DFT results

B2Rh3Tb [P6/mmm] was studied in r²SCAN, where its distance between the nearest rhodium and boron atoms equals 2.20 angstrom and its distance between the nearest terbium and boron atoms equals 3.11 angstrom. Within r²SCAN, CaRuIr2Ga4 [R-3m] is found to have a distance between the nearest iridium and gallium atoms of 2.51 angstrom, a distance between the nearest ruthenium and gallium atoms of 2.54 angstrom and a distance between the nearest calcium and gallium atoms of 3.06 angstrom.